Computed values

B3LYP-D4/C-PCM gives the second transition state in the aqueous cleavage of the Si-N bond of Si(NH2)2-NH in the ring Si(NH2)2NH(SiH2NH)2 (a cluster model of silicon nitride) by H3PO4 (3 further explicit waters, etchant at 1 mol/L, associative path; at this point: H transfer) a Si–N distance to the leaving group of 1.810 Å and an imaginary frequency magnitude of 700 cm⁻¹.
HSE06 + Boltzmann transport with a constant relaxation time gives Zr$_{5}$Sn$_{4}$ in No. 193 (r2SCAN structure) (remark: the same calculation in r2SCAN missed its lab check on Hall coefficients for a constant mean free path; so anisotropic that a polycrystal's value can lie far from the mean) a low-field ordinary Hall constant at 295 K for a field applied along the a direction (positive if hole-like) of 0.257 ×10⁻¹⁰ m³/C, a low-field ordinary Hall coefficient R$_{H}$ at 295 K for B ∥ c of 4.87 ×10⁻¹⁰ m³/C and a directional mean of the ordinary Hall coefficient for ω$_{cτ}$ ≪ 1 at 295 K (R$_{H}$ < 0 for electrons) of 1.79 ×10⁻¹⁰ m³/C.